Simulation summary

1. tetragonal BaPt2Bi2 [P4/nmm, #129], element: Pt: r²SCAN, initial state alone mean initial-state estimate of the Pt 4f7/2 binding energy 70.58 eV, range of the initial-state estimates of Pt 4f7/2 over the sites 0.36 eV